First-principles data

| Crystal | Symmetry | Method | Resistivity times mean free path [10⁻¹⁶ Ω m²] | Resistivity times mean free path, along the best axis [10⁻¹⁶ Ω m²] | Resistivity times mean free path, along the worst axis [10⁻¹⁶ Ω m²] | Spin polarisation of the current, negative for the minority spin [%] |
|---|---|---|---|---|---|---|
| ZrNbC₂ | R3̄m, #166 | DFT (r2SCAN) | 10.9 | 9.9 | 11.5 | 0.00 |
| Mn₃Ni₅ | Cmmm, #65 | DFT (r2SCAN) | 13.6 | 11.1 | 17.7 | 28 |
| Y₂Pd₇Al₁₂ | P6̄, #174 | DFT (r2SCAN) | 26.8 | 12.3 | 65.2 | 0.00 |
| IrAuIn4 | P4/mmm | DFT (r2SCAN) | 10.9 | 10.5 | 11.9 | 0.00 |
| Ba₂Ta₅O₉ | P4/mmm, #123 | DFT (r2SCAN) | 31.3 | 21.6 | 279.4 | 0.00 |
| Bi₃PS₂ | C2/c, #15 | r²SCAN+rVV10 | 16.3 | 11.6 | 21.9 | 0.00 |
| Li₆Sr₅ | Cmmm, #65 | DFT (r2SCAN) | 19.7 | 15.7 | 22.6 | 0.00 |
| CsTlPb | Cm, #8 | DFT (PBEsol) | 35.9 | 12.8 | 902.6 | 0.00 |
| ZrNiIn | P6̄2m, #189 | DFT (r2SCAN) | 28.2 | 9.9 | 360.2 | 0.00 |
| SrCu2Sb2 | P4/nmm | DFT (r2SCAN) | 19.5 | 14.7 | 54.3 | 0.00 |
| L10 MnGa | P4/mmm | DFT (r2SCAN) | 19.1 | 12.3 | 26.3 | 0.00 |